With MS0, we obtain for the hexagonal Au3Ag (0001) surface (P63/mmc) (4.8 Å film) (remark: doubtful) an electron work function of 5.31 eV.
Calculations on the monoclinic Mn3Ga2Al2 (100) surface (C2/m) (4.0 Å film) with HISS yield an electron work function of 4.45 eV.
With HSE, we obtain for the monoclinic Pd8Au2Te (110) surface (C2/m) (7.8 Å film) an electron work function of 4.89 eV.
Calculations on the hexagonal Hf2ZrNbN4 (11-20) surface (P-6m2) (4.6 Å film) with r²SCAN yield an electron work function of 3.87 eV.
With BLYP, we obtain for the orthorhombic Y2AgSe (001) surface (Cmcm) (4.1 Å film) an electron work function of 3.00 eV.
With GGA-PBEsol, we obtain for the tetragonal Zr5Ti4Ir4 (101) surface (I4/m) (11.9 Å film) an electron work function of 3.65 eV.
Calculations on the (100) surface of Mg5Sb (Cmmm) (8.9 Å film) with PBEsol+D3(BJ) yield an electron work function of 3.84 eV.
Calculations on the monoclinic Ti2WCu4Al (010) surface (P21/m) (8.4 Å film) with GGA-PBEsol yield an electron work function of 3.97 eV.